* a-SiO2 slab with 4.1 surface OH per nm², HfCl4 adsorbed on a full inhibitor layer of benzotriazole (bound by benzotriazole + OH* → C6H4N3* + H2O; 2.1 per nm²), cell footprint 1.45 nm²: transition-state theory on rev-vdW-DF2//r2SCAN+rVV10 (remark: not checked against measurements; one patch of a glass that a learned potential made; the slab has a lower form; with estimated vibrations) Arrhenius activation energy of molecular desorption (250 °C) 0.92 eV, log10 of the rate constant of molecular desorption in s⁻¹ (150 °C) 6.4, log10 of the rate constant of molecular desorption in s⁻¹ (250 °C) 8.5, log10 of the rate constant of molecular desorption in s⁻¹ (350 °C) 9.9